Computed values

r2SCAN meta-GGA predicts that the point defect Ta(W) in 2H-tungsten diselenide (polytype 2H, measured unit-cell dimensions, charge q = -1) (remark: such values missed their lab check, which had only other elements) has an initial-state Se 3d binding-energy shift from the perfect crystal (mean over 6 atoms 2.6 Å from the defect's centre) of -0.63 eV, an initial-state W 4f binding-energy shift from the perfect crystal (mean over 6 atoms 3.3 Å from the defect's centre) of -0.45 eV and an initial-state Se 3d binding-energy shift from the perfect crystal (mean over 3 atoms 4.1 Å from the defect's centre) of -0.35 eV.